Computed values

KAcO2 (space group R-3m, rhombohedral); HSE; average volume per atom: 20 Å3/atom
NaPtAs (space group P21/c); r²SCAN; average volume per atom: 21 Å3/atom